TiTaMo3 (010) [Fmm2] (9.1-Å-thick slab) was studied in BEEF-vdW (remark: doubtful: it includes the strain energy of another functional's geometry), where its E_surf equals 2.54 J m-2. MoCo3 (100) [Pmmn] (6.0-Å-thick slab) was studied in r2SCAN+rVV10 (remark: doubtful: it includes the strain energy of another functional's geometry), where its E_surf equals 2.96 J m-2. Within PBEsol, In2PSb (010) [Cm] (8.8-Å-thick slab) is found to have an E_surf of 0.49 J m-2. Within HSE06, RuNi4Al5 (110) [P4/mmm] (4.1-Å-thick slab) (remark: doubtful: it includes the strain energy of another functional's geometry) is found to have an E_surf of 1.96 J m-2. Within rMS-RPBEl, Cd2ZnSeTe2 (100) [Cmc21] (13.2-Å-thick slab) (remark: doubtful: it includes the strain energy of another functional's geometry) is found to have an E_surf of 0.13 J m-2. Rh2NiAl (110) [Fm-3m] (4.2-Å-thick slab) was studied in r2SCAN+SOC, where its E_surf equals 2.12 J m-2. ZnAl3 (110) [P4/mmm] (4.0-Å-thick slab) was studied in PBEsol, where its E_surf equals 1.11 J m-2. Within PBEsol, La2PdZn (010) [P21/m] (9.2-Å-thick slab) is found to have an E_surf of 0.96 J m-2. Within EAM (force field), MoPd2 (100) [Cmcm] (8.2-Å-thick slab) is found to have an E_surf of 1.49 J m-2. MgAuIn (110) [F-43m] (4.5-Å-thick slab) was studied in PBEsol, where its E_surf equals 0.86 J m-2. Within PBEsol, CoNi2 (001) [Immm] (11.0-Å-thick slab) is found to have an E_surf of 2.79 J m-2. Within HSE06, Fe5Ni7 (100) [C2/m] (15.8-Å-thick slab) (remark: doubtful: it includes the strain energy of another functional's geometry) is found to have an E_surf of 1.81 J m-2.